Calculated properties

1. IGZO (InGaZnO<sub>4</sub>) (P2/m), (Sn<sub>In</sub> + Zn<sub>Ga</sub>) complex, Ga and Zn ordered in rows, charge 0, on the In site with 6 O at 2.17 to 2.23 Å, atom: O with 1 Zn at 2.07 Å, 1 Sn at 2.09 Å and 2 In at 2.21 Å, 2.1 Å from the defect: r²SCAN ΔSCF (remark: such values missed their lab check) oxygen 1s core-electron binding energy minus its value at the same site in the defect-free lattice 0.08 eV, O 1s core-level binding energy shift relative to the average over O sites in the perfect crystal -0.02 eV, initial-state O 1s binding-energy shift with respect to the corresponding site in the pristine crystal 0.12 eV, final-state term of the O 1s CLS (referenced to the equivalent site in the defect-free bulk) -0.04 eV